a Ga vacancy with added H near the interface of amorphous Al2O3 on amorphous InGaZnO4, 2.2 Å into the amorphous InGaZnO4 from interface 1 / TASK (remark: one site in one model; one charge is only metastable; the glass itself may hold the carrier; the passivant doesn't stay bonded at the defect; includes a wider rearrangement of the stack; an unsure charge correction; its depth differs with its charge; the same calculation in HSE06 missed its lab check) / +4/+3 trap level above the valence band edge of amorphous InGaZnO4: -0.15 eV / +4/+2 trap level above the valence band edge of amorphous InGaZnO4: -0.50 eV
YF3 (010) surface, ligand transfer F* + Al(CH3)3 → CH3* + AlF(CH3)2, which hands CH3 to a top Y atom (originally bonded to 8 F), 1.66 nm² cell / transition-state theory on r2SCAN+rVV10 (remark: this method missed its lab check on barriers; a higher saddle may lie on the way; a lower path may exist; the products lie above the transition state; the saddle may be that of another motion) / log10 of the reaction rate per free site (s⁻¹) from the gas at 1 Torr and 250 °C: -0.3 / log10 of the reaction rate per free site (s⁻¹) from the gas at 1 Torr and 350 °C: -0.2 / log10 of the first-order rate constant in s⁻¹ for reaction of the adsorbed reactant at 150 °C: -1.2 / log10 of the first-order rate constant in s⁻¹ for reaction of the adsorbed reactant at 250 °C: 1.5 / log10 of the first-order rate constant in s⁻¹ for reaction of the adsorbed reactant at 350 °C: 3.4